hydroxylated m-HfO2(-111) with terminal and bridging OH coverages of 2.3 and 2.3 nm⁻², Hf atom (in C2H7HfNO; bonded to O and N, and to 3 O of the surface) of the adsorbed product of the step (O)2Hf(NMe2)2* + H2O → (O)2Hf(NMe2)(OH)* + HNMe2 (earlier: Hf(NMe2)4 binds at O-H and loses NMe2 as HNMe2, then the grafted group loses NMe2 as HNMe2 to another O-H), θ = 0.76 nm⁻² by r2SCAN on r2SCAN+rVV10 geometries (remark: the product may have lower forms) => net Bader charge of the hafnium atom in the ground state 2.51 e, q_Bader(Hf) with the core hole (hole charge included) 2.63 e, Bader electrons gained by the adsorbate upon core-hole creation (overestimates the charge transfer) 0.53